Tl2CeCu2S4 (C2/m) by r2SCAN => average QTAIM atomic volume of Tl 29.9 Å³, average QTAIM atomic volume of Ce 18.2 Å³, average QTAIM atomic volume of Cu 12.7 Å³, average QTAIM atomic volume of S 25.8 Å³
tetragonal intermetallic MgPt9Sn2 (P4/mmm) by r2SCAN => average QTAIM atomic volume of Mg 5.0 Å³, average QTAIM atomic volume of Pt 17.7 Å³, average QTAIM atomic volume of Sn 13.4 Å³
tetragonal rubidium platinum neptunium oxide (Rb2PtNpO6) (I4/mmm) by r2SCAN => average QTAIM atomic volume of Rb 24.4 Å³, average QTAIM atomic volume of Pt 18.8 Å³, average QTAIM atomic volume of Np 13.6 Å³, average QTAIM atomic volume of O 14.6 Å³
Sc3Rh2Pd (P4/mmm) by r2SCAN => average QTAIM atomic volume of Sc 10.4 Å³, average QTAIM atomic volume of Rh 23.6 Å³, average QTAIM atomic volume of Pd 23.7 Å³
La2MgO4 (I4/mmm) by r2SCAN => average QTAIM atomic volume of La 18.2 Å³, average QTAIM atomic volume of Mg 4.2 Å³, average QTAIM atomic volume of O 13.6 Å³
MnRh2Al8 (Immm) by r2SCAN => average QTAIM atomic volume of Mn 18.0 Å³, average QTAIM atomic volume of Rh 32.7 Å³, average QTAIM atomic volume of Al 9.9 Å³
orthorhombic Nb3WTe6Se2 (Imm2) by r2SCAN+rVV10 => average QTAIM atomic volume of Nb 15.3 Å³, average QTAIM atomic volume of W 16.7 Å³, average QTAIM atomic volume of Te 31.5 Å³, average QTAIM atomic volume of Se 26.2 Å³
monoclinic nickel telluride (Ni3Te2) (P2_1/m) by r2SCAN => average QTAIM atomic volume of Ni 12.1 Å³, average QTAIM atomic volume of Te 25.2 Å³
monoclinic AgAs2O6 (C2/m) by r2SCAN => average QTAIM atomic volume of Ag 15.0 Å³, average QTAIM atomic volume of As 5.9 Å³, average QTAIM atomic volume of O 12.0 Å³
trigonal niobium chromium gallium carbide (Nb3CrGa2C2) (P3m1) by r2SCAN => average QTAIM atomic volume of Nb 13.7 Å³, average QTAIM atomic volume of Cr 10.1 Å³, average QTAIM atomic volume of Ga 19.1 Å³, average QTAIM atomic volume of C 10.9 Å³
monoclinic AlGeBr5 (Cc) by r2SCAN+rVV10 => average QTAIM atomic volume of Al 5.5 Å³, average QTAIM atomic volume of Ge 21.2 Å³, average QTAIM atomic volume of Br 39.8 Å³
hexagonal intermetallic La2Au3Ga6 (P-62m) by r2SCAN => average QTAIM atomic volume of La 22.4 Å³, average QTAIM atomic volume of Au 26.3 Å³, average QTAIM atomic volume of Ga 17.9 Å³
monoclinic La6CSe3S2 (C2/m) by r2SCAN+rVV10 => average QTAIM atomic volume of La 22.7 Å³, average QTAIM atomic volume of C 22.2 Å³, average QTAIM atomic volume of Se 32.7 Å³, average QTAIM atomic volume of S 27.8 Å³
tetragonal palladium indium antimonide (Pd9In2Sb) (P4/mmm) by r2SCAN => average QTAIM atomic volume of Pd 16.3 Å³, average QTAIM atomic volume of In 14.7 Å³, average QTAIM atomic volume of Sb 16.8 Å³
orthorhombic intermetallic Fe7Co (Pmmm) by r2SCAN => average QTAIM atomic volume of Fe 11.5 Å³, average QTAIM atomic volume of Co 12.0 Å³
monoclinic intermetallic Cu5Au2Zn4 (C2/m) by r2SCAN => average QTAIM atomic volume of Cu 12.2 Å³, average QTAIM atomic volume of Au 19.0 Å³, average QTAIM atomic volume of Zn 12.1 Å³